DFT results

tetragonal Zr4RuRh (P4/mmm, No. 123), (101) slab, slab thickness = 9.4 Å by r²SCAN => average nearest-neighbour interatomic distance 2.686 Å, film thickness (nucleus to nucleus) 8.410 Å, separation of the closest pair of atoms 2.519 Å
anti-rutile dititanium nitride, (110) slab, slab thickness = 3.5 Å by r²SCAN => average nearest-neighbour interatomic distance 2.011 Å, film thickness (nucleus to nucleus) 2.586 Å, separation of the closest pair of atoms 1.989 Å
tetragonal Ti2CrCo (P4/mmm, No. 123), (110) slab, slab thickness = 8.4 Å by r²SCAN => average nearest-neighbour interatomic distance 2.516 Å, film thickness (nucleus to nucleus) 6.477 Å, separation of the closest pair of atoms 2.431 Å
Ir2In3 (P-3m1), (0001) surface, 11.0 Å film by r²SCAN => average nearest-neighbour interatomic distance 2.740 Å, film thickness (nucleus to nucleus) 9.411 Å, separation of the closest pair of atoms 2.720 Å
trigonal SrNi2F6 (P-31m, No. 162), (11-20) slab, slab thickness = 5.2 Å by HSE => average nearest-neighbour interatomic distance 1.977 Å, film thickness (nucleus to nucleus) 4.129 Å, separation of the closest pair of atoms 1.877 Å
Hf3Nb2C3N2, (110) film, about 9 Å thick (on the ordered crystal's own axes), with Ge for the outermost C by GGA-PBEsol => average nearest-neighbour interatomic distance 2.228 Å, height difference Δz between the highest and lowest atoms 9.401 Å, distance from a substituted site to the nearest host atom in the film 2.596 Å
2H-tin(IV) sulfide (P-3m1, No. 164), ultrathin sheet, 5 monolayers by r2SCAN+D3(BJ) => average nearest-neighbour interatomic distance 2.569 Å, height difference Δz between the highest and lowest atoms 26.79 Å, mean interlayer distance 5.965 Å
ZnTiO3 (Cmc21), (010) surface, 20.5 Å film by HSE => average nearest-neighbour interatomic distance 1.887 Å, film thickness (nucleus to nucleus) 18.70 Å, separation of the closest pair of atoms 1.834 Å
orthorhombic Pt6Ni5P (Immm, No. 71), (001) slab, slab thickness = 11.5 Å by r²SCAN => average nearest-neighbour interatomic distance 2.437 Å, film thickness (nucleus to nucleus) 10.01 Å, separation of the closest pair of atoms 2.238 Å
Pb3S2Se (C2/c), (010) surface, 19.0 Å film by r²SCAN => average nearest-neighbour interatomic distance 2.885 Å, film thickness (nucleus to nucleus) 17.24 Å, separation of the closest pair of atoms 2.776 Å
GdFeO3-type BiRhO3, (001) slab, slab thickness = 10.6 Å by r²SCAN => average nearest-neighbour interatomic distance 2.054 Å, film thickness (nucleus to nucleus) 9.550 Å, separation of the closest pair of atoms 1.986 Å
Pt2B, (10-11) film, about 10 Å thick, with Pd for the outermost Pt by GGA-PBEsol => average nearest-neighbour interatomic distance 2.104 Å, height difference Δz between the highest and lowest atoms 8.682 Å, distance from a substituted site to the nearest host atom in the film 2.079 Å